Calculated properties

[PBE+D3] In₄Ga₂Se₅S, two-dimensional crystal, +0.75% biaxial strain in its plane (remark: doubtful): ionization potential = 5.75 eV
[revPBE] W2Mo2S5Se3, sheet (remark: doubtful): ionization potential = 5.32 eV
[PBE+D3] gallium telluride (GaTe), two-dimensional crystal: ionization potential = 4.89 eV
[hybrid DFT (HSE06)] ordered Hf₀.₅Zr₀.₅Se₂, two-dimensional crystal, +1.5% uniaxial strain along a shortest lattice vector: ionization potential = 5.97 eV
[hybrid DFT (HSE06)] molybdenum disulphide (MoS₂), two-dimensional crystal, +1% biaxial strain in its plane: ionization potential = 6.40 eV
[hybrid DFT (HSE06)] ordered Ge₀.₅Sn₀.₅Se₂, two-dimensional crystal, on the lattice of HfSnSe4: ionization potential = 6.33 eV
[DFT (r2SCAN)] ordered WSe₁.₅S₀.₅, two-dimensional crystal (remark: doubtful): ionization potential = 5.31 eV
[DFT (r2SCAN)] indium monoselenide (InSe), two-dimensional crystal, +2% biaxial strain in its plane: ionization potential = 5.67 eV
[DFT (LDA)] SnBiGaSe4, sheet, on the lattice of SnBiSbSe4 (remark: doubtful): ionization potential = 5.69 eV
[HSE06@PBE] ordered SnS₁.₂₅Se₀.₇₅, two-dimensional crystal (remark: doubtful): ionization potential = 6.58 eV
[HSE06@PBE] BiIn3Se3Te3, sheet (remark: doubtful): ionization potential = 5.81 eV
[SCAN] GaS, sheet: ionization potential = 6.46 eV